{"formula": "a free-standing (100) film of 8 cation layers cut from tetragonal (P42/nmc) Hf0.5Zr0.5O2", "case": "indexed on a 3.6 × 3.6 × 5.2 Å cell, Hf and Zr in alternate planes, with 1 HF taken up on each face per 37 Å² cell", "xc": "LDA on r²SCAN+rVV10 geometries", "remark": "not checked against measurements; the bare film is only metastable; it may have no barrier to the lower form; only metastable", "reaction energy per HF taken up by the bare film (negative if exothermic) [eV]": -3.062}
{"formula": "slab model of the antipolar orthorhombic Pbca HfO2 (001) surface (free-standing, 6 cation layers)", "case": "indexed on a 10.0 × 5.2 × 5.0 Å cell, with 2 HF taken up on each face per 52 Å² cell", "xc": "PBEsol on r²SCAN+rVV10 geometries", "remark": "not checked against measurements; the bare film is only metastable", "reaction energy per HF taken up by the bare film (negative if exothermic) [eV]": -2.352}